DFT results

1. Y3Rh2Si4 [C2/m]: DFT-r2SCAN first-neighbor distance r(Rh–Si) 2.36 angstrom, first-neighbor distance r(Y–Si) 2.88 angstrom
2. Cd(IO3)F [P212121]: DFT-r2SCAN first-neighbor distance r(I–O) 1.82 angstrom, first-neighbor distance r(Cd–F) 2.27 angstrom
3. BaAgZn2 [Pmmn]: DFT-r2SCAN first-neighbor distance r(Ag–Zn) 2.66 angstrom, smallest zinc–zinc separation d_min 2.66 angstrom, first-neighbor distance r(Ba–Zn) 3.42 angstrom
4. AuZnGa2 [P2_1/m]: DFT-r2SCAN smallest gallium–gallium separation d_min 2.51 angstrom, first-neighbor distance r(Au–Zn) 2.58 angstrom
5. Hf2Mn3Ga [P6_3/mmc]: DFT-r2SCAN smallest manganese–manganese separation d_min 2.56 angstrom, first-neighbor distance r(Mn–Ga) 2.58 angstrom, first-neighbor distance r(Hf–Mn) 2.92 angstrom
6. Y2Ni2Ga7Ge [I4mm]: DFT-r2SCAN first-neighbor distance r(Ni–Ga) 2.28 angstrom, first-neighbor distance r(Y–Ge) 2.95 angstrom, first-neighbor distance r(Y–Ga) 3.00 angstrom
7. BaSrYCu4O8 [Amm2]: DFT-r2SCAN first-neighbor distance r(Cu–O) 1.81 angstrom, first-neighbor distance r(Y–O) 2.37 angstrom, first-neighbor distance r(Ba–O) 2.72 angstrom, first-neighbor distance r(Sr–O) 2.72 angstrom
8. Ca2Cu2Ge3 [Cmcm]: DFT-r2SCAN smallest germanium–germanium separation d_min 2.45 angstrom, first-neighbor distance r(Cu–Ge) 2.47 angstrom, first-neighbor distance r(Ca–Ge) 2.99 angstrom
9. Fe2Rh6Pt [C2/m]: DFT-r2SCAN first-neighbor distance r(Fe–Rh) 2.65 angstrom, smallest rhodium–rhodium separation d_min 2.66 angstrom, first-neighbor distance r(Rh–Pt) 2.68 angstrom
10. indium phosphite (In2(HPO3)3) [P6_3/m]: DFT-r2SCAN first-neighbor distance r(H–P) 1.40 angstrom, first-neighbor distance r(P–O) 1.51 angstrom, first-neighbor distance r(In–O) 2.08 angstrom
11. Ag5Sb [C2/m]: DFT-r2SCAN smallest silver–silver separation d_min 2.91 angstrom, first-neighbor distance r(Ag–Sb) 2.97 angstrom
12. Ba3BiSb2O9 [P-3m1]: DFT-r2SCAN first-neighbor distance r(Sb–O) 2.00 angstrom, first-neighbor distance r(Bi–O) 2.30 angstrom, first-neighbor distance r(Ba–O) 2.98 angstrom
13. AgIn3Bi [P2_1/m]: r²SCAN+rVV10 first-neighbor distance r(Ag–In) 2.89 angstrom, smallest indium–indium separation d_min 2.94 angstrom, first-neighbor distance r(Ag–Bi) 3.04 angstrom
14. Pm6ZnSi2S14 [P3]: DFT-r2SCAN first-neighbor distance r(Si–S) 2.09 angstrom, first-neighbor distance r(Zn–S) 2.53 angstrom, first-neighbor distance r(Pm–S) 2.80 angstrom
15. Ti4VZn5 [Pmmm]: DFT-r2SCAN smallest zinc–zinc separation d_min 2.61 angstrom, first-neighbor distance r(Ti–V) 2.70 angstrom, smallest titanium–titanium separation d_min 2.78 angstrom
16. CaPtGaSn [Amm2]: DFT-r2SCAN first-neighbor distance r(Pt–Ga) 2.64 angstrom, first-neighbor distance r(Pt–Sn) 2.73 angstrom, first-neighbor distance r(Ca–Pt) 2.89 angstrom
17. Ba3Y2MoO9 [P-3m1]: DFT-r2SCAN first-neighbor distance r(Mo–O) 1.93 angstrom, first-neighbor distance r(Y–O) 2.15 angstrom, first-neighbor distance r(Ba–O) 2.90 angstrom
18. Rb2HPO4·2H2O [P2_1/c]: DFT-r2SCAN first-neighbor distance r(H–O) 0.98 angstrom, first-neighbor distance r(P–O) 1.53 angstrom, first-neighbor distance r(Rb–O) 2.83 angstrom
19. Co5PdSe12 [C2/m]: r²SCAN+rVV10 first-neighbor distance r(Co–Se) 2.35 angstrom, first-neighbor distance r(Pd–Se) 2.49 angstrom
20. K3TbDy2O6 [C2/m]: DFT-r2SCAN first-neighbor distance r(Dy–O) 2.30 angstrom, first-neighbor distance r(Tb–O) 2.32 angstrom, first-neighbor distance r(K–O) 2.78 angstrom
21. CuAmOSe [P4/nmm]: DFT-r2SCAN first-neighbor distance r(Am–O) 2.32 angstrom, first-neighbor distance r(Cu–Se) 2.49 angstrom
22. chromium(III) sulfide (Cr2S3) [P-3]: DFT-r2SCAN first-neighbor distance r(Cr–S) 2.37 angstrom
23. VMoS4 [P-6m2]: r²SCAN+rVV10 first-neighbor distance r(V–S) 2.36 angstrom, first-neighbor distance r(Mo–S) 2.40 angstrom
24. Ag5Si2S7 [Cc]: DFT-r2SCAN first-neighbor distance r(Si–S) 2.10 angstrom, first-neighbor distance r(Ag–S) 2.48 angstrom